First-principles data

When Ca5Te4S (R-3m) is calculated with r²SCAN+rVV10, the magnetic moment is 0.0 μB per atom.
When La2Ti3O9 (#165) is calculated with r²SCAN, the volume is 12 Å³ per atom.
We ran r²SCAN on a (001)-oriented surface of Mg11Zn4ScS16 (#139) and found that its surface energy is 0.5 J/m².
When BaCaSi (Pnma) is calculated with r²SCAN+rVV10, the volume is 33 Å³ per atom.
We ran r²SCAN+rVV10 on CsKSiAs2 (#12) and found that its shear modulus is 7 GPa and its Young's modulus is 19 GPa.
We ran r²SCAN on a (021)-oriented surface of BiSbO3 (#33) and found that its surface energy is 0.3 J/m².
When NaCuO2 (Cmcm) is calculated with r²SCAN, the bulk modulus is 56 GPa.
We ran r²SCAN on a (0001)-oriented surface of MgPa2O6 (#162) and found that its surface energy is 0.1 J/m².